{"compound": "polar o-phase (Pca21) HfO2 (111) film with 5 layers of metal ions and vacuum on both sides", "system": "polar c axis, optimized in-plane lattice constants, as-cut surface areas used, unpassivated", "method": "r2SCAN+rVV10", "remark": "the same calculation in HSE06 missed its lab check; the k-mesh can miss a band edge", "ionisation energy I from bulk Ev at the surface with positive bound charge [eV]": 6.18, "ionization energy (IE) from the bulk VBM at the face with negative polarization charge [eV]": 8.57}
{"compound": "a free-standing (111) film of 5 cation layers cut from polar orthorhombic (Pca21) Hf0.5Zr0.5O2", "system": "polar axis c, Hf and Zr in alternate planes, with 3 H2O taken up on each face and 1 × (H⁺ taken off on the positive face and H⁺ added on the negative face) per 45 Å² cell", "method": "one-shot HSE06 on r2SCAN+rVV10 orbitals and geometries", "remark": "this method missed its lab check; sensitive to the arrangement of H; the k-mesh can miss a band edge", "ionisation energy I from bulk Ev at the surface with positive bound charge [eV]": 7.83, "ionization energy (IE) from the bulk VBM at the face with negative polarization charge [eV]": 6.83}
{"compound": "free-standing (100) slab of antipolar orthorhombic (Pbca) ZrO2 with 7 cation layers", "system": "indices defined for lattice constants 10.1, 5.3, 5.1 Å, nothing adsorbed", "method": "r2SCAN+rVV10", "remark": "the same calculation in HSE06 missed its lab check; the k-mesh can miss a band edge", "IE from the bulk valence band edge (higher-E_vac face) [eV]": 7.80, "bulk-based ionization potential (IP) of the surface with lower E_vac [eV]": 7.70}